| Compound | Symmetry | Theory | Theoretical minimum direct band gap [eV] |
|---|---|---|---|
| carbon disulphide | Cmce | GW (G0W0@r2SCAN) | 6.239 |